Computed values

Q: What does r2SCAN+rVV10 give for tetragonal RhNbO4 in No. 109?
A: The mean atomic volume is 11.1 Å3/atom.